Formula; Case; Functional; Cell volume per cation at the saddle point [Å^3]; Calculated band-gap energy (at the transition state) [eV]
Hf0.75Zr0.25O2 in the polar orthorhombic phase (space group Pca2_1, No. 29) with uncompensated V_O on 4.69% of O sites; stress-free, one quasi-random Hf24Zr8O61 cell, uniform polarization reversal through the tetragonal structure; r2SCAN+rVV10; 33.20; 1.1